Calculated properties

Ni(CH2CHCH2)Cp adsorbed on Ni/Si-terminated NiSi(111) precovered with 2.6 H per nm² (1.16 nm² surface supercell) was studied in rev-vdW-DF2 (remark: this method missed its lab check on clean surfaces), where its E_form referenced to the isolated gas-phase Ni(allyl)Cp molecule equals -1.22 eV and its change in adsorbate binding energy from the clean surface (positive = weakened, negative = strengthened) equals 0.70 eV.
the reaction CO2* → CO* + O* on Al/Cu-terminated η2-CuAl(001) (axes b < c < a) was studied in RPBE//rev-vdW-DF2 (remark: not checked against measurements), where its reaction energy with each species adsorbed separately equals 0.07 eV.
Within DFT-r2SCAN, an O atom (bonded to 2 In and 2 Ga; 2.74 Å from the defect) at an O vacancy with one H 3.2 Å away (charge -1; as H on metal; the missing O was bonded to 3 In and 1 Ga; the metals nearest to the vacant site are Zn at 1.4 Å, In at 1.8 Å, In at 2.3 Å, Ga at 3.0 Å and Ga at 3.5 Å) in amorphous InGaZnO4 of low density (5.53 g/cm³) (remark: such values missed their lab check; a learned potential made the glass; metals trap two of the electrons, and in HSE06 such forms are almost never as stable as charge +1; includes a lasting rearrangement of the glass; the sign means little, as η is near 1) is found to have an oxygen-17 quadrupolar coupling C_Q of -3.20 MHz and an EFG tensor asymmetry of 0.97.
Within DFT-PBEsol, cation–anion co-doped tetragonal Hf0.5Zr0.5O2 (P42/nmc) with Sc on 3.12% of cation sites and H on 1.56% of anion sites (cell and ions relaxed to zero stress, single Zr16Hf15ScO63H SQS cell) (remark: not checked against measurements) is found to have a one third of the trace of the optical dielectric tensor of 5.40.
Within r2SCAN+rVV10, a lone Nb adatom on TiN(111) with O filling all the sites that the next N layer would occupy (remark: this method missed its lab check on barriers; an idealized termination) is found to have an adatom migration barrier for hopping in the most favorable direction of 1.371 eV.
One impact of a neutral 25 eV Ar atom on CH3-passivated Si(111) surface with every top Si atom bonded to one CH3 (normal incidence (θ = 0°), target point 0.1 Å from the highest Si atom, passing 0.96 Å from H 2.3 Å above the top and 0.99 Å from H 2.3 Å above the top, slab held at 0 K, depth below the uppermost host atom (negative values above it)) was studied in r2SCAN molecular dynamics (remark: one trajectory, not a mean), where its nearest-neighbor distance d_NN of the projectile at 112.8 fs equals 2.51 Å, its nearest-neighbor distance d_NN of the projectile at 153.6 fs equals 2.90 Å, its nearest-neighbor distance d_NN of the projectile at 194.1 fs equals 3.00 Å, its nearest-neighbor distance d_NN of the projectile at 234.5 fs equals 3.18 Å and its nearest-neighbor distance d_NN of the projectile at 275.1 fs equals 3.35 Å.
Within PW6B95-D3(BJ)//ωB97X-D3(BJ), the gas-phase abstraction MoH2Cp2 + F → MoHCp2 + HF (remark: the same calculation in ωB97M-V missed its lab check on transition metals' reaction enthalpies) is found to have a reaction enthalpy ΔH_r (298 K) of -279.6 kJ mol⁻¹.
An O atom (neighbours Zn at 1.83 Å (which has 4 O), Zn at 1.87 Å (4 O), In at 2.08 Å (5 O)) in amorphous In-Ga-Zn oxide (In:Ga:Zn = 2:1:3) (defect-free, quenched sample 7) was studied in r2SCAN ΔSCF (remark: not checked against measurements; a learned potential made the glass), where its E_B(O 1s) − ⟨E_B(O 1s, defect-free film)⟩ equals -0.64 eV.